1. CaYAuSn [F-43m]: DFT-HSE06 density of electronic states g(E) within roughly 0.4 eV on either side of the Fermi level 0.320 states/eV per atom, VRH shear modulus G 31.75 GPa, modulus of elasticity (Hill average) 80.96 GPa, single-crystal elastic constant C11 96.72 GPa, single-crystal elastic constant C12 41.60 GPa, single-crystal elastic constant C44 34.89 GPa
2. Mo2CSi [#187], Mo-site Nb (Nb_Mo), site fraction 1/18: DFT-r2SCAN density of electronic states g(E) within roughly 0.4 eV on either side of the Fermi level 0.493 states/eV per atom
3. Sc4PtIn3 [#123], neutral vacant Sc site (Va_Sc) (12-fold site), 32-site supercell: TM density of electronic states g(E) within roughly 0.4 eV on either side of the Fermi level 0.780 states/eV per atom
4. Sr9CaSi6 [C2/m], Sc substituting for Sr (4-fold site), 1 in 18: DFT-HSE06 density of electronic states g(E) within roughly 0.4 eV on either side of the Fermi level 0.177 states/eV per atom
5. Mg2B [#12], B-site S (S_B), site fraction 1/18: r2SCAN-L density of electronic states g(E) within roughly 0.4 eV on either side of the Fermi level 0.296 states/eV per atom
6. HfZrSbAs [#164], neutral Sb self-interstitial (Sb_i), 32-site supercell: DFT-PBEsol density of electronic states g(E) within roughly 0.4 eV on either side of the Fermi level 0.386 states/eV per atom
7. Mg2ScZrAu2Ag2 [P-4m2], Hf substituting for Zr, 1 in 4: AM05 density of electronic states g(E) within roughly 0.4 eV on either side of the Fermi level 0.549 states/eV per atom
8. YCo5 [#191]: DFT-PBEsol density of electronic states g(E) within roughly 0.4 eV on either side of the Fermi level 1.457 states/eV per atom, spin polarization around the Fermi energy -66.75 %, highest spin moment of any atom 1.458 μB [lab value: ordered moment 1.72 μB (CaCu5 type, for Co, 3g site, neutron diffraction)]
9. ZrTiCSe [P63mc], neutral Ti-on-Zr antisite, 32-atom cell: DFT-PBEsol density of electronic states g(E) within roughly 0.4 eV on either side of the Fermi level 0.286 states/eV per atom
10. Pt5Se6Te4 [P-3m1], P substituting for Te (site 2 of 2), 1 in 12: r2SCAN+D3(BJ) density of electronic states g(E) within roughly 0.4 eV on either side of the Fermi level 0.308 states/eV per atom
11. NbMoNi2Al4 [#115]: HISS density of electronic states g(E) within roughly 0.4 eV on either side of the Fermi level 0.572 states/eV per atom
12. HfZr3N [#221], neutral vacant Hf site (Va_Hf), 40-site supercell: DFT-r2SCAN density of electronic states g(E) within roughly 0.4 eV on either side of the Fermi level 0.788 states/eV per atom
13. CaPd2GeP [#42]: rev-vdW-DF2 density of electronic states g(E) within roughly 0.4 eV on either side of the Fermi level 0.468 states/eV per atom
14. RuPt6Pd [#123]: HSEsol density of electronic states g(E) within roughly 0.4 eV on either side of the Fermi level 1.006 states/eV per atom
15. Fe7InC2 [#225]: BEEF-vdW density of electronic states g(E) within roughly 0.4 eV on either side of the Fermi level 1.125 states/eV per atom, spin polarization around the Fermi energy -46.68 %, Γ-point frequency of the computational cell's topmost phonon branch 628.5 cm^-1, highest spin moment of any atom 3.090 μB
16. TaCr3Al2C2 [#156], neutral vacant C site (Va_C) (next to 3 Cr and 3 Ta), 32-site supercell: DFT-PBEsol density of electronic states g(E) within roughly 0.4 eV on either side of the Fermi level 0.703 states/eV per atom
17. Ta2Fe7NiRh2 [#35], closely spaced dopants: HSE12s density of electronic states g(E) within roughly 0.4 eV on either side of the Fermi level 0.409 states/eV per atom, spin polarization around the Fermi energy -44.11 %, net spin magnetization integrated over the cell 43.62 μB, highest spin moment of any atom 3.304 μB
18. PdZrWSe6, neutral Se vacancy (site 2 of 6) in a sheet, 27-atom cell: HSE03+SOC density of electronic states g(E) within roughly 0.4 eV on either side of the Fermi level 0.109 states/eV per atom
19. MgAgZn2 [#139]: DFT-HSE06 density of electronic states g(E) within roughly 0.4 eV on either side of the Fermi level 0.248 states/eV per atom
20. TiNbSi2As2 [#99], Ti-site Mo (Mo_Ti), site fraction 1/4: HSE12s density of electronic states g(E) within roughly 0.4 eV on either side of the Fermi level 0.220 states/eV per atom
21. ScPd5Sb [#123], neutral antisite Sc on the Sb sublattice (Sc_Sb), 28-site supercell: DFT-r2SCAN density of electronic states g(E) within roughly 0.4 eV on either side of the Fermi level 0.245 states/eV per atom
22. Zn5NiSe8 [F-43m]: DFT-PBEsol density of electronic states g(E) within roughly 0.4 eV on either side of the Fermi level 0.692 states/eV per atom
23. Mg2RhAl3 [R-3m], Ru substituting for Rh, 1 in 4: DFT-HSE06 density of electronic states g(E) within roughly 0.4 eV on either side of the Fermi level 0.293 states/eV per atom
24. NiAs-type TiSe, Ti-site Al (Al_Ti), site fraction 1/18: DFT-PBEsol density of electronic states g(E) within roughly 0.4 eV on either side of the Fermi level 0.648 states/eV per atom
25. Ag4SnSe5 [#87], neutral vacant Ag site (Va_Ag), 40-site supercell: r2SCAN+SOC density of electronic states g(E) within roughly 0.4 eV on either side of the Fermi level 0.436 states/eV per atom
26. CrFe4Rh [#216], neutral antisite Rh on the Cr sublattice (Rh_Cr), 24-site supercell: DFT-r2SCAN density of electronic states g(E) within roughly 0.4 eV on either side of the Fermi level 0.787 states/eV per atom, spin polarization around the Fermi energy 13.08 %, net spin magnetization integrated over the cell 60.33 μB, highest spin moment of any atom 3.313 μB
27. Nb2IrRh [#123]: DFT-PBEsol density of electronic states g(E) within roughly 0.4 eV on either side of the Fermi level 0.823 states/eV per atom, VRH shear modulus G 102.3 GPa, modulus of elasticity (Hill average) 271.6 GPa, single-crystal elastic constant C11 328.9 GPa, single-crystal elastic constant C12 241.4 GPa, single-crystal elastic constant C13 196.3 GPa
28. Ag4Al5 [P-1], Pd substituting for Ag (site 1 of 2), 1 in 16: r2SCAN+D3(BJ)-ATM density of electronic states g(E) within roughly 0.4 eV on either side of the Fermi level 0.307 states/eV per atom
29. Nb4Pd5 [#139]: rev-vdW-DF2 density of electronic states g(E) within roughly 0.4 eV on either side of the Fermi level 0.848 states/eV per atom
30. CuCr2Te4 [#141]: DFT-r2SCAN density of electronic states g(E) within roughly 0.4 eV on either side of the Fermi level 0.282 states/eV per atom, spin polarization around the Fermi energy 27.64 %, highest spin moment of any atom 3.216 μB [lab value: CuCr2Te4 (spinel, Fd-3m): ordered moment 1.982 μB (for Cr, 298 K, B site)]
31. Sn3Ge5 [Fmm2]: r2SCAN+SOC density of electronic states g(E) within roughly 0.4 eV on either side of the Fermi level 0.061 states/eV per atom
32. TiNi2Cu [#123], Ni-site Pt (Pt_Ni), 6.25% Pt substitution: r2SCAN+SOC density of electronic states g(E) within roughly 0.4 eV on either side of the Fermi level 0.468 states/eV per atom